- LiScNiSi (F-43m): r2SCAN + SOC r2SCAN gap with the coupling 0.80 eV
- CsInSe₂ (C2/c): r2SCAN + SOC r2SCAN gap with the coupling 2.16 eV [observed: CsInSe2 (phase not stated): band gap 2.81 eV]